- clean (0001) face of Al2O3 in the alpha phase, surface O atom (bonded to 3 Al, and to Hf of the adsorbate; 0.2 Å below the adsorbate-free surface's top heavy atom; one of 2 alike) beside the adsorbed product of the step HfCl3* → HfCl2* + Cl* (earlier: HfCl4 dissociates at its bond to Cl), coverage 0.73 per nm²: r2SCAN on r2SCAN+rVV10 geometries (remark: the product may have lower forms) Bader charge of O (ground state) -1.56 e, Bader charge of O (with the core hole, counting its charge) -0.93 e, range of the initial-state O 1s shifts over the like atoms (highest less lowest) 0.06 eV
- NH2-terminated AlN(0001) with NH3 replacing NH2 on one in four of the top Al atoms, O atom (in C2H3O2, which has no bond to the surface; bonded to C; accepting 2 H bonds from N; one of 2 alike) of reacted acetic acid (split into C2H3O2 (with no bond to the surface) and H (on N)), coverage 1.00 per nm²: r2SCAN on r2SCAN+rVV10 geometries (remark: the slab has an unscreened polarization field; other products may be lower) Bader charge of O (ground state) -1.26 e, Bader charge of O (with the core hole, counting its charge) -0.71 e, adsorbate's gain of Bader electrons with the core hole (which overstates the charge transfer) 0.11, range of the initial-state O 1s shifts over the like atoms (highest less lowest) 0.20 eV
- clean Rh(111) surface, O atom (in CO; bonded to C) of the adsorbed product of the step W(CO)5* → W(CO)4* + CO* (earlier: W(CO)6 dissociates at its bond to CO), coverage 1.01 per nm²: r2SCAN on r2SCAN+rVV10 geometries (remark: the product may have lower forms) Bader charge of O (ground state) -1.07 e, Bader charge of O (with the core hole, counting its charge) -0.71 e, adsorbate's gain of Bader electrons with the core hole (which overstates the charge transfer) 0.92
- m-hafnium oxide, substitutional Si impurity at the Hf site neighboring an O-site vacancy, charge 0, on the O site with 3 Hf at 2.04 to 2.14 Å: r²SCAN Bader charge of O (one atom 2.0 Å from the defect's centre) -1.47 e, Bader charge of O (one atom 2.1 Å from the defect's centre) -1.49 e, Bader charge of Hf (one atom 2.4 Å from the defect's centre) 2.54 e, Bader charge of O (one atom 2.7 Å from the defect's centre) -1.48 e, Bader charge of O (mean over 2 atoms 2.8 Å from the defect's centre) -1.29 e, Bader charge of O (mean over 2 atoms 2.9 Å from the defect's centre) -1.33 e
- periclase (magnesium oxide), substitutional Ga impurity at the Mg site, charge -1: r²SCAN Bader charge of O (mean over 6 atoms 2.3 Å from the defect's centre) -1.64 e, Bader charge of Mg (mean over 9 atoms 3.0 Å from the defect's centre) 1.68 e, Bader charge of Mg (mean over 2 atoms 4.3 Å from the defect's centre) 1.66 e
- alpha-quartz silica in P3_221, #154, substitutional As impurity at the Si site neighboring a substitutional Zr impurity at the Si site, charge +1: r²SCAN Bader charge of O (one atom 3.0 Å from the defect's centre, the higher in value of 2 sorts there) -1.33 e, Bader charge of O (one atom 3.1 Å from the defect's centre) -1.43 e, Bader charge of Si (one atom 3.4 Å from the defect's centre) 3.23 e, Bader charge of Si (one atom 3.6 Å from the defect's centre) 3.22 e, Bader charge of Si (one atom 3.9 Å from the defect's centre) 3.23 e, Bader charge of Si (one atom 4.1 Å from the defect's centre) 3.22 e
- bare wurtzite ZnO(10-10) surface, surface O atom (bonded to 3 Zn, and to Hf of the adsorbate; level with the adsorbate-free surface's top heavy atom) beside the adsorbed product of the step Hf(NEtMe)4 → Hf(NEtMe)3* + NEtMe*, coverage 0.75 per nm²: r2SCAN on r2SCAN+rVV10 geometries (remark: the product may have lower forms) Bader charge of O (ground state) -1.30 e, Bader charge of O (with the core hole, counting its charge) -0.81 e
- beta-Ga2O3 in C2/m, C on O's site, charge +4, on the O site with 3 Ga at 1.84 to 1.94 Å: r²SCAN Bader charge of O (one atom 4.1 Å from the defect's centre) -1.29 e, Bader charge of O (one atom 4.3 Å from the defect's centre) -1.30 e
- amorphous InGaZnO4 with 6.9 OH per nm², surface O atom (bonded to Zn and 2 Ga, and to Zn of the adsorbate; 0.6 Å below the adsorbate-free surface's top heavy atom) beside the adsorbed product of the step O-H* + ZnEt2 → O-ZnEt* + C2H6, coverage 0.86 per nm²: r2SCAN on r2SCAN+rVV10 geometries (remark: one small patch, and a learned potential made the glass; the surface is metastable, as it has a lower form; the product may have lower forms) Bader charge of O (ground state) -1.28 e, Bader charge of O (with the core hole, counting its charge) -0.80 e
- F-terminated m-ZrO2(-111) (18.0 F nm⁻²), surface O atom (bonded to 3 Zr; 1.9 Å below the surface's top heavy atom; one of 3 alike): r2SCAN on r2SCAN+rVV10 geometries (remark: the surface is metastable, as it has a lower form) Bader charge of O (ground state) -1.26 e, Bader charge of O (with the core hole, counting its charge) -0.78 e
- fluorinated hexagonal La2O3(0001), with 15.0 F per nm², surface O atom (bonded to 3 La; 2.8 Å below the surface's top heavy atom; one of 2 alike): r2SCAN on r2SCAN+rVV10 geometries (remark: one of several forms of this termination; the surface is metastable, as it has a lower form) Bader charge of O (ground state) -1.36 e
- clean Cu(111) surface, O atom (bonded to C and Hf; one of 2 alike) of intact adsorbed Hf(OMe)4, coverage 1.14 per nm²: r2SCAN on r2SCAN+rVV10 geometries (remark: the hole is probably overscreened in this small cell; a charge-transfer final state, so the main line may lie higher) Bader charge of O (with the core hole, counting its charge) -0.69 e, adsorbate's gain of Bader electrons with the core hole (which overstates the charge transfer) 0.53
- Si(100)-(2×1), with one OH and one H on each dimer, and every OH on the same side of the row, O atom (in O3Ru; bonded to Ru, and to Si of the surface; accepting an H bond from O) of reacted RuO4 (split into O2Ru (on Si) and 2 × O (on Si)), coverage 0.85 per nm²: r2SCAN on r2SCAN+rVV10 geometries (remark: other products may be lower) Bader charge of O (ground state) -1.35 e
- amorphous HfO2 layer contacted on both sides by Ru(0001), O atom (bonded to 4 Hf at 2.18 to 2.33 Å; 2.2 Å from the defect's centre; 4.6 Å into the amorphous HfO2 from the electrode's outer plane) at an O vacancy (3.3 Å into the amorphous HfO2 from the electrode's outer plane) in a stack: r²SCAN (remark: one small model of the interface; the stack has a lower, rebuilt form) Bader charge of O (ground state) -1.43 e, gain of electrons on the atom with a core hole (in the bands within about 1 eV of the Fermi level) 0.00
- cubic Y2O3 in Ia-3, interstitial O, charge 0: r²SCAN Bader charge of O (one atom 4.3 Å from the defect's centre) -1.46 e, Bader charge of Y (one atom 4.8 Å from the defect's centre) 2.19 e
- Ge in Fd-3m, interstitial O at the extrinsic stacking fault on (111), charge 0: r2SCAN (VASP) Bader charge of O (on the lowest site in or beside the fault) -1.2 e, shortest O-Ge distance (on the lowest site in or beside the fault) 1.788 Å, Bader charge of O (far from the fault) -1.2 e, shortest O-Ge distance (far from the fault) 1.789 Å, relaxation volume (far from the fault) 13.7 Å³
- dinickel silicide in Pnma, #62, O bound to the Ni vacancy, the lowest of the inequivalent Ni sites, O next to 2 Si and 2 Ni: r²SCAN Bader charge of O -1.58 e, Bader volume of O 10.2 Å³
- pristine NiSi(010) in the Pnma setting with b as the smallest lattice parameter, O atom (in OS; bonded to S, and to Si of the surface) of reacted SOCl2 (split into OS (on Ni and Si) and 2 × Cl (on Si)), coverage 0.89 per nm²: r2SCAN on r2SCAN+rVV10 geometries (remark: the thin slab distorts; the surface is metastable, as it has a lower form; other products may be lower) Bader charge of O (ground state) -1.32 e, Bader charge of O (with the core hole, counting its charge) -0.84 e, adsorbate's gain of Bader electrons with the core hole (which overstates the charge transfer) 0.71
- bare CoSi2(111), ending in a Si-Co-Si trilayer, O atom (bonded to 2 Si of the surface) of adsorbed atomic O, coverage 0.91 per nm²: r2SCAN on r2SCAN+rVV10 geometries (remark: a bond of the surface opens) Bader charge of O (ground state) -1.62 e, Bader charge of O (with the core hole, counting its charge) -1.02 e, adsorbate's gain of Bader electrons with the core hole (which overstates the charge transfer) 0.40
- added oxygen atom in amorphous Ti42Si8N50, in one cell, at the highest saddle of the easiest endless path, with nearby atoms Ti 2.01, Si 2.02, Ti 2.03 Å away: r²SCAN (remark: a learned potential made the glass) Bader charge of O -1.33 e, rough partial volume of O 3.7 Å³, largest displacement of a host atom (one of Ti) 0.26 Å
- amorphous SiO2 sandwiched between TaN(001) electrodes with 4.0 additional O atoms/nm², O atom (bonded to 2 Si at 1.61 to 1.63 Å with an angle of 146°; 5.3 Å into the amorphous SiO2 from the electrode's outer plane) in a stack: r²SCAN (remark: one small model of the interface) Bader charge of O (ground state) -1.68 e, gain of electrons on the atom with a core hole (in the bands within about 1 eV of the Fermi level) 0.00
- clean anatase TiO2(101), surface O atom (bonded to O and 3 Ti; 0.5 Å below the adsorbate-free surface's top heavy atom; one of 2 alike) beside reacted F2 (split into 2 × F (on Ti)), coverage 0.86 per nm²: r2SCAN on r2SCAN+rVV10 geometries (remark: other products may be lower) Bader charge of O (ground state) -0.60 e, range of the initial-state O 1s shifts over the like atoms (highest less lowest) 0.25 eV
- p(2×1)-O/Mo(110) (0.5 ML, threefold hollow), O atom (bonded to H and O; donating an H bond to O) of intact adsorbed H2O2, coverage 0.89 per nm²: r2SCAN on r2SCAN+rVV10 geometries (remark: at best metastable, as a reacted form is lower) Bader charge of O (ground state) -0.65 e, Bader charge of O (with the core hole, counting its charge) -0.77 e, adsorbate's gain of Bader electrons with the core hole (which overstates the charge transfer) 0.92
- Ir(111), with a quarter layer of O in fcc hollows (2×2), surface O atom (bonded to 3 Ir, and to Hf of the adsorbate; 0.1 Å above the adsorbate-free surface's top heavy atom) beside intact adsorbed HfCl4, coverage 0.98 per nm²: r2SCAN on r2SCAN+rVV10 geometries Bader charge of O (ground state) -1.00 e, Bader charge of O (with the core hole, counting its charge) -0.72 e
- metal-insulator-metal stack (amorphous SiO2, Mo(110) electrodes, O excess of 1.8 atoms/nm²), O atom (bonded to 1 Si at 1.65 Å and 3 Mo at 2.17 to 2.44 Å; 1.5 Å into the amorphous SiO2 from the electrode's outer plane) in a stack: r²SCAN (remark: one small model of the interface; the stack has a lower, rebuilt form) Bader charge of O (ground state) -1.50 e, gain of electrons on the atom with a core hole (in the bands within about 1 eV of the Fermi level) -0.01
- ordered Hf0.5Zr0.5O2 in Pc, #7, substitutional Al impurity at the Hf site neighboring a substitutional Al impurity at the Hf site, polar orthorhombic phase, Hf and Zr in alternate (001) planes, charge -2: r²SCAN Bader charge of O (one atom 1.0 Å from the defect's centre) -1.45 e, Bader charge of O (one atom 1.7 Å from the defect's centre) -1.38 e, Bader charge of O (one atom 2.4 Å from the defect's centre, the lower in value of 2 sorts there) -1.44 e, Bader charge of O (one atom 2.4 Å from the defect's centre, the higher in value of 2 sorts there) -1.38 e, Bader charge of Zr (one atom 2.7 Å from the defect's centre) 2.66 e, Bader charge of O (one atom 2.7 Å from the defect's centre) -1.37 e
- amorphous HfO2 sandwiched between Ti3AlC(001) electrodes, O atom (bonded to 3 Hf at 2.04 to 2.19 Å and 1 Ti at 2.08 Å; 2.1 Å into the amorphous HfO2 from the electrode's outer plane) in a stack: r²SCAN (remark: one small model of the interface; the stack's own moments are left out) Bader charge of O (ground state) -1.45 e, gain of electrons on the atom with a core hole (in the bands within about 1 eV of the Fermi level) -0.02
- dititanium nitride in P4_2/mnm, #136, O diffusing interstitially, at the highest saddle for diffusion along [001], O next to 4 Ti: r²SCAN Bader charge of O -1.35 e, Bader volume of O 10.3 Å³
- tetragonal rutile tin dioxide, substitutional Ag impurity at the Sn site, charge +1, atom: O with 1 Ag at 2.03 Å and 2 Sn at 2.08 to 2.10 Å, 2.0 Å from the defect: r²SCAN Bader charge of O (ground state) -1.05 e
- zircon-type ZrSiO4, H interstitial, charge -1, atom: O with 1 Si at 1.71 Å and 2 Zr at 2.14 to 2.26 Å, 3.3 Å from the defect: r²SCAN Bader charge of O (ground state) -1.45 e, change in the Bader charge of O (from the perfect crystal) 0.03 e